* monoclinic BiSbAs$_2$Se$_2$ [C2/m]: rev-vdW-DF2 mean atomic volume 27.4 Å^3/atom
* cubic ScRhPtZn [F-43m], (110)-oriented surface, 6.6 Å thick layer: DFT (r2SCAN) nearest-neighbor distance averaged over all atoms 2.631 Å, film thickness (nucleus to nucleus) 4.592 Å, min. internuclear distance 2.548 Å
* CaCu2Zn2 [I4/mmm], (100) surface, 6.2 Å film: DFT (r2SCAN) nearest-neighbor distance averaged over all atoms 2.518 Å, film thickness (nucleus to nucleus) 4.250 Å, min. internuclear distance 2.294 Å
* monoclinic Zn$_2$SiF$_8$ [C2/m], F-site S (2-fold site), on 1 of 24 sublattice sites: TM total spin moment m$_s$ of the cell 1 μB, largest on-site spin moment 0.537 μB
* hexagonal molybdenum mononitride (MoN) [P6$_3$/mmc], Mo-site Ta (site 2 of 2), on 1 of 16 sublattice sites: HSE12 N(E) within ~0.4 eV of E$_F$ 0.262 states/eV per atom
* Ti6PdSb [Pm-3]: hybrid DFT (HSE06) Hill-averaged Poisson ratio 0.288, polycrystalline longitudinal elastic wave velocity v$_l$ 6.002 km/s, v$_t$ (polycrystal) 3.275 km/s, θ$_D$^el 425.8 K
* Mg6RhBi2 [P-62m], (10-10) surface, 7.0 Å film: HSE03 (remark: doubtful: it includes the strain energy of another functional's geometry) surface energy γ 0.48 J m⁻²
* Fe4Co3 [R-3m]: DFT (r2SCAN) total magnetic moment per atom 2.40 μB/atom
* orthorhombic GaAl$_5$P$_3$Sb$_3$ [Pmm2]: hybrid DFT (HSE06) theoretical widest band gap in the vicinity of the Fermi level 0.782 eV, theoretical HOMO-LUMO gap 0.782 eV
* tetragonal TaAu$_4$ [I4/mmm], (110)-oriented surface, 4.1 Å thick layer: DFT (r2SCAN) (remark: doubtful) N(E) within ~0.2 eV of E$_F$ 0.693 states/eV per atom
* trigonal La$_5$ZrZn$_6$Sn$_6$ [P3], well-separated dopants: DFT (r2SCAN) d$_{min}$(Zr–Zr) 6.125 Å
* orthorhombic ordered In$_{0.5}$Ga$_{0.5}$As$_{0.75}$Sb$_{0.25}$ [Pmm2], neutral Ga monovacancy (next to 4 As), 32 atoms/cell: DFT (PBEsol) theoretical HOMO-LUMO gap 0.000 eV
* Sc4InBiO [P21/m]: DFT (r2SCAN) N(E) within ~0.4 eV of E$_F$ 0.768 states/eV per atom
* RhPt3In, (001) film, about 8 Å thick ({110} on the underlying tetragonal axes), with Cd for the outermost In: hybrid DFT (HSE06) (remark: doubtful: this k-mesh is coarse for a metal) vacuum work function 5.03 eV
* BaPd2S4 [P21/m]: vdW-DF2 theoretical widest band gap in the vicinity of the Fermi level 0.931 eV, theoretical HOMO-LUMO gap 0.931 eV
* rhombohedral Pt$_2$NiGe$_4$ [R-3m], (11-20)-oriented surface, 3.9 Å thick layer: DFT (r2SCAN) (remark: doubtful: the cells may differ in a second way, such as a distortion that only some of them made, so their differences needn't come from the stated change) surface energy γ 0.98 J m⁻²
* monoclinic LaZnF$_5$ [C2/c], neutral La monovacancy, 28 atoms/cell: DFT (PBEsol) total spin moment m$_s$ of the cell 3 μB, largest on-site spin moment 0.310 μB
* cubic Rb$_2$RuI$_6$ [Fm-3m]: WC total magnetic moment per atom 0.22 μB/atom
* V2Te [P4/nmm], P substituting for Te, 1 in 8: PET-OMat-S (machine-learned potential) (remark: doubtful: it includes the strain energy of another functional's geometry) substitutional energy -0.81 eV
* rhombohedral Y$_2$CI$_2$ [R-3m], 2D form, layer number N = 1: HSEsol electron affinity 4.52 eV
* hexagonal ordered Ba$_{0.5}$Sr$_{0.5}$RuO$_3$ [P6$_3$/mmc]: DFT (r2SCAN) D$_{calc}$ 6.635 g/cm3, nearest-neighbor distance averaged over all atoms 2.155 Å, lattice constant a 5.678 Å, c lattice constant 9.378 Å, mean nearest-neighbour (NN) distance of barium for a coordination number of 12 2.872 Å, mean nearest-neighbour (NN) distance of strontium for a coordination number of 12 2.850 Å
* hexagonal Fr$_3$OI [P6$_3$/mmc]: hybrid DFT (HSE06) theoretical energy gap 2.35 eV
* hexagonal Mg$_2$RuSn [P6$_3$/mmc], (11-20)-oriented surface, 9.1 Å thick layer: hybrid DFT (HSE06) N(E) within ~0.2 eV of E$_F$ 0.227 states/eV per atom
* NaSrBi [P-62m]: PET-OMAD-S (machine-learned potential) lowest Γ-point phonon frequency excluding acoustic modes (imaginary reported as negative) 58.36 1/cm
* Eu2Se3S [Imm2]: SOGGA total magnetic moment per atom 2.00 μB/atom
* tetragonal Ti$_4$NbCN$_4$ [I4/mmm], neutral Ti antisite on the Nb site, relative to the pure elements, supercell of 50 atoms: DFT (r2SCAN) defect formation energy -1.29 eV
* monoclinic Mg$_6$InGa$_5$ [C2/m], (010)-oriented surface, 12.9 Å thick layer: HSEsol vacuum work function 3.89 eV
* monoclinic Ag$_3$In$_2$Sn$_2$ [C2/m], (001)-oriented surface, 9.6 Å thick layer: hybrid DFT (HSE06) vacuum work function 4.28 eV
* GaS [Pnnm], (001) surface, 10.9 Å film: HISS ionization potential (IP) 6.14 eV [measured: GaS (P63/mmc): ionisation energy = 6.5 eV]
* rhombohedral RbBrF$_2$ [R-3m], (11-20)-oriented surface, 9.1 Å thick layer: hybrid DFT (HSE06) electron affinity 2.33 eV
* tetragonal VPd [P4/nmm], (100)-oriented surface, 18.3 Å thick layer: hybrid DFT (HSE06) (remark: doubtful: a missing or small moment may come from starting with too little spin, or none) N(E) within ~0.2 eV of E$_F$ 0.624 states/eV per atom
* hexagonal Ti$_2$MoC$_2$Si [P6$_3$mc], Ti-site Al (3-fold site), on 1 of 16 sublattice sites: hybrid DFT (HSE06) N(E) within ~0.4 eV of E$_F$ 0.237 states/eV per atom